Computed values

When Ta2Mo3 (I4/mmm) is calculated with TASK, the density of states within about 0.4 eV of the Fermi energy is 0.512 states/eV per atom.